r2SCAN+rVV10 run on BaBiIn2Sb (No. 166), (01-15) facet finished: surface formation energy = 0.50 J/m2
DFT-r2SCAN run on Au2O6Ru (No. 68) finished: magnetic moment per atom = 0.00 μB/atom
PBEsol+DMFT at 600 K with a fixed double counting run on beta-divanadium nitride (No. 162), double counting: fixed, bands: pbesol, kelvin: 600 finished: percentage of magnetic-ion-derived states at the poorer edge of the DMFT gap Eg, reported as 0 if Eg is zero or set by a wide band = 0.00 %
DFT-r2SCAN run on Y2CoVN4 (P21) finished: density ρ = 6.19 g/cc, formation energy with respect to competing phases = 95 meV per atom, cohesive energy per atom = 5.83 eV/atom
DFT-r2SCAN run on Au2MnZr (No. 123) finished: maximum magnetic moment on an individual atom = 4.18 Bohr magnetons, saturation magnetisation μ_0M_s = 0.57 T, Fermi-level spin polarization magnitude = 23 %, lowest energy among non-FM spin configurations, referenced to FM = 6 meV per magnetic atom
DFT-r2SCAN run on gadolinium aluminum garnet (No. 164) finished: maximum magnetic moment on an individual atom = 6.83 Bohr magnetons, saturation magnetisation μ_0M_s = 0.00 T, lowest energy among non-FM spin configurations, referenced to FM = -6 meV per magnetic atom
DFT-r2SCAN run on Gd2NbO5 (No. 85) finished: formation energy = -3.42 eV/atom
r2SCAN+U, by a search for non-collinear orders run on Mo2O8Tc (No. 12) finished: net magnetisation with non-collinear spins allowed = 0.00 μB per formula unit